- rhodium arsenide (Rh2As) in Fm-3m, neutral rhodium-on-arsenic antisite defect, calculated in a cell of 24 atoms: r2SCAN density of states N(E) averaged over approximately EF ± 0.4 eV 0.597 states/eV per atom
- Ge1 O4 Sn1 in Pmmm: SevenNet-0 (machine-learned potential) formation energy -1.60 eV/atom
- copper titanium sulfide (Cu4TiS4) in I-42m: PBEsol formation energy -0.65 eV/atom
- hafnium titanium tin sulfide (HfTiSn2S8) in C2/m: PBEsol volume 22.2 Å3/atom
- ruthenium antimonide (Ru3Sb) in Pm-3m: MACE-MPA-0 (machine-learned potential) volume 15.4 Å3/atom
- Ru-Co-Al compound RuCoAl2 in Fm-3m: r2SCAN (remark: doubtful) density of states N(E) averaged over approximately EF ± 0.4 eV 0.422 states/eV per atom
- mercury telluride (HgTe), (110) surface slab, about 7 Å thick, with sulfur in place of the outermost tellurium: HSE06@PBE theoretical band-gap energy 0.75 eV
- scandium indium gallium nitride (ScIn2GaN4) in R-3m, (11-20) slab, 6.4 Å slab: PBEsol surface energy per unit area 1.77 J m⁻²
- BiSbTe3, neutral Te-on-Bi antisite in a sheet, 20-atom cell: PBEsol (remark: doubtful) work function Φ 4.62 eV
- aluminum indium oxide (AlInO3) in R3c, (11-20) slab, 10.4 Å slab: PET-MAD-S 1.6 (machine-learned potential) surface energy per unit area 1.53 J m⁻²
- Ba1 C2 Mg1 O6 in R-3m, (11-20) slab, 5.0 Å slab: SevenNet-l3i5 (machine-learned potential) surface energy per unit area 0.70 J m⁻²
- B6PN5 in P31m, neutral N interstitial, 36-atom cell: HSE06 theoretical largest Eg near the Fermi energy 2.304 eV, theoretical electronic gap between occupied and empty levels 1.372 eV, net magnetic moment of the simulation cell (spin only) 1 μB, maximum local spin moment 0.260 μB
- barium gallium selenide (BaGa4Se7) in Pc, sulfur dopant on a selenium site (site 7 of 7), 1 in every 14 substituted: SevenNet-l3i5+D3(BJ) (machine-learned potential) ΔE_sub -0.38 eV
- Gd2O3 in Ia-3: PBEsol theoretical largest Eg near the Fermi energy 2.837 eV, theoretical electronic gap between occupied and empty levels 2.837 eV [lab value: band gap = 5.3 eV (bixbyite)]
- Ge2 Si2 Ti1 Zr1 in F222, (110) slab, 8.8 Å slab: PBEsol (remark: doubtful: it includes the strain energy of another functional's geometry) surface energy per unit area 2.02 J m⁻²
- Al2 Ga2 O8 Si1 in C2/m: PBEsol (remark: without LO-TO splitting) highest phonon wavenumber at q = 0 (without LO–TO splitting) 862 cm⁻¹
- HfCoSi in F-43m, (110) surface, 10.2 Å film: rev-vdW-DF2 magnetization M 0.00 μB/atom
- Co-Pt compound Co3Pt in Pm-3m, (111) slab, 6.2 Å slab: PBEsol density of states N(E) averaged over approximately EF ± 0.2 eV 1.293 states/eV per atom, spin polarization around the Fermi energy -66.09 %, maximum local spin moment 1.804 μB
- Hf1 O8 Si2 Zr1 in I-4m2: r2SCAN energy of mixing ΔE_mix (reference states: ZrSiO4 and HfSiO4, both in space group I41/amd) 0.294 meV per atom
- PtSeTe in P3m1, S substituting for Se, 1 in 9: rev-vdW-DF2 (remark: doubtful: it includes the strain energy of another functional's geometry) ΔE_sub -0.07 eV
- Nb in Im-3m, (110) slab, 4.6 Å slab: PBEsol surface energy per unit area 2.34 J m⁻² [lab value: Nb (Im-3m): mean surface energy = 2.1 J/m² (high temperature, printed temperature unit doubtful)]
- Al1 Cd1 In2 Ni4 Zr2 in Amm2: LDA theoretical band-gap energy 0.00 eV
- Ge2 Mo1 Si2 W1 in Amm2: PBE lattice parameter along the a axis 4.640 angstrom, unit cell dimension b 4.647 angstrom, lattice constant c 8.074 angstrom
- O4 Si1 Sn1 in I41/amd, (110) slab, 11.6 Å slab: PBE E_vac − E_CBM 6.13 eV